NbOI$_2$-type NbOCl$_2$ monolayer, at -2% strain along the halogen-bridged axis with the other axis held, relaxed from a polar start | PBEsol (remark: not checked against measurements) | 2D stress along the metal-oxygen chain axis (positive if tensile): -0.10 N/m | 2D stress along the halogen-bridged axis (positive if tensile): -1.38 N/m
NbOI$_2$-type NbOBr$_2$ monolayer, at +4% biaxial strain, relaxed from a polar start | r²SCAN+rVV10 (remark: not checked against measurements) | 2D stress along the metal-oxygen chain axis (positive if tensile): 3.23 N/m | 2D stress along the halogen-bridged axis (positive if tensile): 2.81 N/m